Computed values

tetragonal BaU2O7 (I4/mmm, no. 139) by r²SCAN+rVV10 => ΔEf -3.3 eV/atom; vs experimental value: BaU2O7 (I41/amd): formation enthalpy -3237.2 kJ/mol (298.15 K, solution calorimetry)
tetragonal Pt3BBi (P4mm, no. 99) by PBE => ΔEf -0.2 eV/atom
hexagonal ScPtIn (P-62m, no. 189) by r2SCAN => ΔEf -1.0 eV/atom
tetragonal PuNiSi3 (I4mm, no. 107) by r2SCAN => ΔEf -0.6 eV/atom